First-principles data

Q: What does PBEsol give for the (100) surface of Ba4PI5 (C2/m) (10.1 Å film)?
A: The ionization potential (IP) is 4.69 eV.

Task: estimate the PBEsol result for a neutral iron antisite on the germanium site in Fe₆BGe₂ (P6̄2m) (cell size N_atoms = 27).
Answer: D(E) averaged from about 0.4 eV below to about 0.4 eV above EF 0.773 states/eV per atom, spin polarization around the Fermi energy -28.12 %, total spin moment ms of the cell 39.08 Bohr magnetons and maximum site-projected spin moment 2.358 Bohr magnetons

Q: What does HSE06 give for neutral hydrogen in an interstitial position in WPd₄ (R3̄m) (35-atom host supercell, chemical potentials taken from the elemental phases) (remark: doubtful: it includes the strain energy of another functional's geometry)?
A: The formation enthalpy is -0.31 eV.

Task: estimate the GAM result for a lithium substitutional on titanium (12-fold site) in Ti₅Se₄ (I4/m) (10% Li-doped).
Answer: D(E) averaged from about 0.4 eV below to about 0.4 eV above EF 0.709 states/eV per atom

Q: What does PBEsol give for a 2D sheet of NbWTe₄?
A: The D(E) averaged from about 0.4 eV below to about 0.4 eV above EF is 0.690 states/eV per atom.

Q: What does LDA give for a bromine substitutional on sulfur (site 1 of 5) in Pb₄Sn₂S₅Se (Pm) (substitution level 1/20) (remark: doubtful: it includes the strain energy of another functional's geometry)?
A: The substitution energy E_sub is -0.10 eV.

Q: What does HSE12 give for Sc₃Rh₂Pt (P4/mmm) (remark: doubtful)?
A: The D(E) averaged from about 0.2 eV below to about 0.2 eV above EF is 0.387 states/eV per atom.

Task: estimate the r2SCAN+rVV10 result for Sb₈Te₃ (C2/m).
Answer: V/N 31.7 Å^3/atom

Q: What does r2SCAN give for the (100) surface plane of Mg₃La₂Pd₂ (C2/m) (9.6 Å thick)?
A: The work function is 2.91 eV.

Q: What does rMS-RPBEl give for an iron substitutional on silicon (6-fold site) in Pt₂Si₃ (P6₃/mmc) (4.17% Fe-doped)?
A: The D(E) averaged from about 0.4 eV below to about 0.4 eV above EF is 0.279 states/eV per atom, the spin polarization around the Fermi energy is 1.03 %, the total spin moment ms of the cell is 3.284 Bohr magnetons and the maximum site-projected spin moment is 3.143 Bohr magnetons.

Q: What does HSE06 give for SnZn₃S₄ (P4̄3m)?
A: The directionally averaged hole effective mass (harmonic mean) is 0.813 m0 and the highest phonon frequency at q = 0 for the cell used in the calculation is 293.2 cm-1.

Q: What does BEEF-vdW give for Sb substituting for S (site 3 of 6) in Hg2Zn2S3Te (Pm) (1 in 12)?
A: The calculated HOMO-LUMO gap is 0.000 eV.

Q: What does MS-PBEl give for Lu substituting for Y (14-fold site) in Y6PdIn2 (P-62m) (1 in 18) (remark: doubtful: it includes the strain energy of another functional's geometry)?
A: The substitution energy E_sub is 0.00 eV.

Q: What does r2SCAN give for a neutral rhodium vacancy in V₆RhCo (Pm3̄) (32-atom host supercell, chemical potentials taken from the elemental phases)?
A: The formation enthalpy is 4.81 eV.

Task: estimate the r2SCAN result for the (100) surface plane of Hf₂Ga₂Al (Fdd2) (11.6 Å thick).
Answer: work function 4.03 eV

Task: estimate the r2SCAN+D3(BJ) result for a 2D sheet of TiNbSe (P4/nmm) (2-layer).
Answer: D(E) averaged from about 0.2 eV below to about 0.2 eV above EF 0.567 states/eV per atom